{"formula": "monoclinic hafnium oxide", "case": "Hf monovacancy (V_Hf), charge -3, spin 1/2, about C1 symmetry, nucleus: Hf with 7 O at 2.03 to 2.28 Å, 2.05 Å from the atom with the most spin", "xc": "DD-PBE0 on HSE06 geometries", "remark": "this charge is never the stable one; the isotropic part lacks core polarization", "A_iso(¹⁷⁷Hf) [MHz]": -20.3, "axial part (A∥ − A_iso)/2 of the ¹⁷⁷Hf hyperfine tensor [MHz]": 1.37}
{"formula": "zircon-type hafnium silicate", "case": "Si monovacancy (V_Si), charge 0, spin 1, about C1 symmetry, nucleus: Hf with 8 O at 2.01 to 2.39 Å, 3.32 Å from the atom with the most spin", "xc": "PBEsol on HSE06 geometries", "remark": "a lower, rearranged state exists; the state is in doubt; the isotropic part lacks core polarization", "A_iso(¹⁷⁷Hf) [MHz]": 6.85, "axial part (A∥ − A_iso)/2 of the ¹⁷⁷Hf hyperfine tensor [MHz]": 1.69}
{"formula": "HfZrO4", "sg": "Pc", "case": "vacancy of Zr, polar orthorhombic phase, Hf and Zr in alternate (001) planes, charge -1, spin 1/2, about C1 symmetry, nucleus: Hf with 7 O at 2.05 to 2.32 Å, 4.18 Å from the atom with the most spin", "xc": "HSE06", "remark": "the state is in doubt; the isotropic part lacks core polarization", "A_iso(¹⁷⁷Hf) [MHz]": 1.05, "axial part (A∥ − A_iso)/2 of the ¹⁷⁷Hf hyperfine tensor [MHz]": 0.17}